Calculated properties

SevenNet-l3i5 (machine-learned potential) predicts that a neutral In antisite on the Ca site in Ca$_{6}$InO$_{8}$ (space group Fm-3m) (30-atom supercell, referenced to the pure elements) has a ΔE$_{f}$ of 1.2 eV.
DFT (PBEsol) predicts that a (10-10) thin film of Ca$_{3}$Mg$_{3}$In$_{2}$Ga (approximately 14 Å thick, indexed in the ordered unit cell, with Sr on the outermost Ca sites) has a calculated band gap E$_{g}$ of 0.0 eV.
rev-vdW-DF2 gives In$_{2}$AlN$_{2}$As(100) (space group Imm2) (5.5-Å-thick slab) a calculated direct band gap of 0.670 eV.
r2SCAN meta-GGA predicts that a neutral Pt vacancy in Pt2AuCu9 (space group P4/mmm) (48-atom cell) has a mean density of states in a window of roughly ±0.4 eV centred on E$_{F}$ of 0.310 states/eV per atom.
PET-MAD-S 1.6 (machine-learned potential) predicts that CsRbH$_{2}$Cl$_{4}$ (space group I422) has an E$_{f}$ of -1.5 eV/atom.
r2SCAN meta-GGA gives a Ta dopant on a Ti site (site 2 of 2) in Ti$_{3}$VC$_{3}$ (space group Cmcm) (1 of 12 replaced) a mean density of states in a window of roughly ±0.4 eV centred on E$_{F}$ of 0.407 states/eV per atom.
AM05 gives Ni$_{3}$Sn$_{2}$ (space group C2/m) a mean density of states in a window of roughly ±0.4 eV centred on E$_{F}$ of 0.559 states/eV per atom.
DFT-LDA predicts that Y$_{3}$In$_{3}$SeS$_{5}$ (space group Cm) (remark: doubtful: it includes the strain energy of another functional's geometry) has a ΔE$_{mix}$ vs. R3m YInSe$_{2}$ and R3m YInS$_{2}$ of 0.527 meV per atom.
DFT (PBEsol) gives Cs7NaTe8 (space group Cm) an electron band mass of 0.76 m₀.
DFT (PBEsol) predicts that FeCoPt (space group I4mm) has a unit-cell parameter a of 2.679 angstrom, a cell length c of 10.40 angstrom, a volumetric mass density of 13.78 g/cm3, an average nearest-neighbor distance of 2.496 angstrom and a min. internuclear distance of 2.427 angstrom.
r²SCAN+rVV10+SOC gives HfZrTa2Ge2 (space group I4mm) a mean density of states in a window of roughly ±0.4 eV centred on E$_{F}$ of 0.449 states/eV per atom.
r2SCAN meta-GGA gives Nb$_{3}$In (space group P4/mmm) a mean density of states in a window of roughly ±0.2 eV centred on E$_{F}$ of 0.602 states/eV per atom.
DFT (PBEsol) predicts that a Zn dopant on a W site (site 2 of 2) in monoclinic tungsten trioxide (space group P2$_{1}$/c) (1 of 8 replaced) has a net magnetic moment of the simulation cell (spin only) of 4 μ_B.
HISS predicts that AuAg$_{3}$In$_{8}$ (space group Pm-3m) has a calculated band gap E$_{g}$ of 0.0 eV.
r²SCANh predicts that a Cu dopant on a Cd site in MgCd$_{2}$ZnO$_{4}$ (space group C2/m) (1 of 8 replaced) has a calculated widest DOS gap near the Fermi level E$_{F}$ of 1.812 eV, a calculated occupied-unoccupied gap of 1.812 eV, a net magnetic moment of the simulation cell (spin only) of 1 μ_B and a maximum atom-resolved spin moment of 0.713 μ_B.
r²SCAN+rVV10 predicts that a Mn dopant on a Ge site in scheelite zirconium germanate (doped with 25% manganese) has a net magnetic moment of the simulation cell (spin only) of 3 μ_B and a maximum atom-resolved spin moment of 2.518 μ_B.
DSH predicts that a S dopant on an O site (next to 2 B) in okayamalite (Ca$_{2}$B$_{2}$SiO$_{7}$) (1 of 28 replaced) has a calculated widest DOS gap near the Fermi level E$_{F}$ of 7.680 eV and a calculated occupied-unoccupied gap of 7.680 eV.
PET-OMat-S (machine-learned potential) gives a neutral Ru-on-Al antisite (next to 5 Al, 5 Cu and 1 Ru) in RuCu4Al5 (space group Cm) (30-atom cell, from the pure elements) a ΔE$_{f}$ of 1.6 eV.
BEEF-vdW gives Ni$_{2}$Pd$_{2}$Cu (space group Cmcm) a total magnetic moment per atom of 0.4 μB/atom.
DFT (PBEsol) gives a neutral O interstitial in Ta2Rh3 (space group Fdd2) (30-atom cell, Rh-rich) a ΔE$_{f}$ of -1.5 eV.
HSE06 hybrid DFT gives La3Pd4Ga4 (space group Immm) a calculated band gap E$_{g}$ of 0.0 eV.
DFT (PBEsol) predicts that a (111) film of PdIn2 (about 7 Å thick, with Cd for the outermost In) has an average nearest-neighbor distance of 2.696 angstrom, a vertical height h between the lowest and highest atoms of 4.988 angstrom and a minimum distance d$_{min}$ from a substitution site to any atom in the rest of the slab of 2.715 angstrom.
SG4 predicts that TiW$_{2}$AgAl$_{5}$(010) (space group Fmm2) (6.7-Å-thick slab) has an electron work function of 4.3 eV.
optB88-vdW predicts that a (10-10) film of Rh2In2Sn (about 8 Å thick (on the ordered crystal's own axes), with Pb for the outermost In) has a mean density of states in a window of roughly ±0.2 eV centred on E$_{F}$ of 0.513 states/eV per atom.